transition-state theory on optB88-vdW//r2SCAN+rVV10 predicts that tricarbonyl(1,3-cyclohexadiene)ruthenium adsorbed on a full inhibitor layer of trimethoxy(propyl)silane (bound by Si(nPr)(OMe)3 → SiC6H15O3* + ½ H2; 1.9 per nm²) on pristine Ru(0001) (1.57 nm² cell) (remark: not checked against measurements; it binds more strongly between the inhibitors; with estimated vibrations) has a Arrhenius activation energy of molecular desorption (250 °C) of 0.72 eV, a log10 of the rate constant of molecular desorption in s⁻¹ (150 °C) of 9.4, a log10 of the rate constant of molecular desorption in s⁻¹ (250 °C) of 11.1 and a log10 of the rate constant of molecular desorption in s⁻¹ (350 °C) of 12.2. rev-vdW-DF2 gives solid Fe(C5Me5)2 (molecular crystal, space group Cmce, 2 formula units per primitive cell) (remark: this method missed its lab check on differences between like compounds; melting and decomposition are ignored; this method overstates metal-organics' vapor pressures, on average over tenfold; this functional's sublimation energies depend on the pseudopotentials) a log10 of the vapor pressure in Pa (25 °C) of -4.1, a log10 of the vapor pressure in Pa (125 °C) of 0.8, a log10 of the vapor pressure in Pa (175 °C) of 2.4, a log10 of the vapor pressure in Pa (225 °C) of 3.6 and a sublimation temperature at a vapor pressure of 1 Torr of 440 K.